{"formula": "CsLi2(NH2)3", "sg": "#63", "xc": "r²SCAN+rVV10 shifted to the HSE06 gap", "onset of direct absorption at 1 per μm [eV]": 3.72, "computed onset above band gap [eV]": 0.03, "onset of direct absorption at 10 per μm [eV]": 5.79, "direct absorption at 589 nm [per μm]": 0.00, "efficiency of an ideal solar cell 0.5 μm thick by direct absorption [%]": 0.5}
{"formula": "Na2MnCr2O6", "sg": "#12", "xc": "r²SCAN+U shifted to the HSE06 gap", "onset of direct absorption at 1 per μm [eV]": 3.43, "computed onset above band gap [eV]": 0.12, "onset of direct absorption at 10 per μm [eV]": 3.56, "direct absorption at 589 nm [per μm]": 0.00, "efficiency of an ideal solar cell 0.5 μm thick by direct absorption [%]": 1.5}
{"formula": "NaCeO(PO4)", "sg": "#15", "xc": "r²SCAN shifted to the HSE06 gap", "onset of direct absorption at 1 per μm [eV]": 4.24, "computed onset above band gap [eV]": 0.23, "onset of direct absorption at 10 per μm [eV]": 4.51, "direct absorption at 589 nm [per μm]": 0.00, "efficiency of an ideal solar cell 0.5 μm thick by direct absorption [%]": 0.0}
{"formula": "bassanite (Ca2(SO4)2·H2O)", "sg": "#5", "xc": "r²SCAN shifted to the HSE06 gap", "onset of direct absorption at 1 per μm [eV]": 8.57, "computed onset above band gap [eV]": 0.71, "onset of direct absorption at 10 per μm [eV]": 9.11, "direct absorption at 589 nm [per μm]": 0.00, "efficiency of an ideal solar cell 0.5 μm thick by direct absorption [%]": 0.0}
{"formula": "KUO3Br", "sg": "#63", "xc": "r²SCAN shifted to the HSE06 gap", "onset of direct absorption at 1 per μm [eV]": 3.75, "computed onset above band gap [eV]": 0.11, "onset of direct absorption at 10 per μm [eV]": 4.03, "direct absorption at 589 nm [per μm]": 0.00, "efficiency of an ideal solar cell 0.5 μm thick by direct absorption [%]": 0.4}
{"formula": "BH3Se", "sg": "#26", "xc": "r²SCAN+rVV10 shifted to the HSE06 gap", "onset of direct absorption at 1 per μm [eV]": 5.53, "computed onset above band gap [eV]": 0.02, "onset of direct absorption at 10 per μm [eV]": 5.91, "direct absorption at 589 nm [per μm]": 0.00, "efficiency of an ideal solar cell 0.5 μm thick by direct absorption [%]": 0.0}
{"formula": "BaAg2MgF6", "sg": "P21/c", "xc": "r²SCAN shifted to the HSE06 gap", "onset of direct absorption at 1 per μm [eV]": 4.94, "computed onset above band gap [eV]": 0.78, "onset of direct absorption at 10 per μm [eV]": 7.11, "direct absorption at 589 nm [per μm]": 0.00, "efficiency of an ideal solar cell 0.5 μm thick by direct absorption [%]": 0.0}
{"formula": "Tl2CdUBr8", "sg": "#10", "xc": "r²SCAN+U shifted to the HSE06 gap", "onset of direct absorption at 1 per μm [eV]": 2.90, "computed onset above band gap [eV]": 0.17, "onset of direct absorption at 10 per μm [eV]": 4.40, "direct absorption at 589 nm [per μm]": 0.00, "efficiency of an ideal solar cell 0.5 μm thick by direct absorption [%]": 4.9}
{"formula": "BaCaO2", "sg": "#62", "xc": "r²SCAN shifted to the HSE06 gap", "onset of direct absorption at 1 per μm [eV]": 4.96, "computed onset above band gap [eV]": 0.69, "onset of direct absorption at 10 per μm [eV]": 5.30, "direct absorption at 589 nm [per μm]": 0.00, "efficiency of an ideal solar cell 0.5 μm thick by direct absorption [%]": 0.0}
{"formula": "Bi25FeO39", "sg": "#146", "xc": "r²SCAN+U shifted to the HSE06 gap", "onset of direct absorption at 1 per μm [eV]": 3.65, "computed onset above band gap [eV]": 0.33, "onset of direct absorption at 10 per μm [eV]": 3.95, "direct absorption at 589 nm [per μm]": 0.00, "efficiency of an ideal solar cell 0.5 μm thick by direct absorption [%]": 0.9}
{"formula": "KRh(SO4)2", "sg": "#12", "xc": "r²SCAN shifted to the HSE06 gap", "onset of direct absorption at 1 per μm [eV]": 3.90, "computed onset above band gap [eV]": 0.44, "onset of direct absorption at 10 per μm [eV]": 5.13, "direct absorption at 589 nm [per μm]": 0.00, "efficiency of an ideal solar cell 0.5 μm thick by direct absorption [%]": 0.1}
{"formula": "Sr2(PO4)I", "sg": "#14", "xc": "r²SCAN shifted to the HSE06 gap", "onset of direct absorption at 1 per μm [eV]": 5.43, "computed onset above band gap [eV]": 0.06, "onset of direct absorption at 10 per μm [eV]": 6.16, "direct absorption at 589 nm [per μm]": 0.00, "efficiency of an ideal solar cell 0.5 μm thick by direct absorption [%]": 0.0}
{"formula": "Tl4Mo5O17", "sg": "#2", "xc": "r²SCAN shifted to the HSE06 gap", "onset of direct absorption at 1 per μm [eV]": 3.41, "computed onset above band gap [eV]": 0.15, "onset of direct absorption at 10 per μm [eV]": 4.14, "direct absorption at 589 nm [per μm]": 0.00, "efficiency of an ideal solar cell 0.5 μm thick by direct absorption [%]": 1.6}
{"formula": "C12H14CuO7P2", "sg": "#15", "xc": "r²SCAN+rVV10 shifted to the HSE06 gap", "onset of direct absorption at 1 per μm [eV]": 4.37, "computed onset above band gap [eV]": 0.62, "onset of direct absorption at 10 per μm [eV]": 4.80, "direct absorption at 589 nm [per μm]": 0.00, "efficiency of an ideal solar cell 0.5 μm thick by direct absorption [%]": 0.1}
{"formula": "KNa2SbBr6", "sg": "#146", "xc": "r²SCAN+rVV10 shifted to the HSE06 gap", "onset of direct absorption at 1 per μm [eV]": 4.02, "computed onset above band gap [eV]": 0.03, "onset of direct absorption at 10 per μm [eV]": 4.02, "direct absorption at 589 nm [per μm]": 0.00, "efficiency of an ideal solar cell 0.5 μm thick by direct absorption [%]": 0.0}
{"formula": "YBiSiO5", "sg": "Pbca", "xc": "r²SCAN shifted to the HSE06 gap + SOC", "onset of direct absorption at 1 per μm [eV]": 4.89, "computed onset above band gap [eV]": 0.03, "onset of direct absorption at 10 per μm [eV]": 4.96, "direct absorption at 589 nm [per μm]": 0.00, "efficiency of an ideal solar cell 0.5 μm thick by direct absorption [%]": 0.0}